Calculated properties

GaAl5P4As2 (P3m1) by DFT (PBEsol) => C13 42.71 GPa, C33 158.3 GPa, C44 39.08 GPa, Poisson's ratio (Voigt–Reuss–Hill average) 0.269, estimated Vickers hardness (empirical correlation) 6.719 GPa
Co3Ga2 (P4/mmm) by DFT (PBEsol) => C13 183.7 GPa, C33 236.4 GPa, C44 134.9 GPa, maximum atom-resolved spin moment 1.816 μ_B, Poisson's ratio (Voigt–Reuss–Hill average) 0.328, vL (polycrystal) 5.749 km s⁻¹
Li2BeSiSe4 (I-4) by DFT (PBEsol) => C13 37.93 GPa, C33 53.25 GPa, C44 31.47 GPa, Poisson's ratio (Voigt–Reuss–Hill average) 0.303
CrAl4 (I4/m) by r2SCAN meta-GGA (remark: doubtful: it relaxed to a cell whose proportions differ from the given one's by over 8%) => C13 43.45 GPa, C33 137.1 GPa, C44 56.98 GPa, maximum atom-resolved spin moment 2.694 μ_B, Poisson's ratio (Voigt–Reuss–Hill average) 0.226, vL (polycrystal) 6.798 km s⁻¹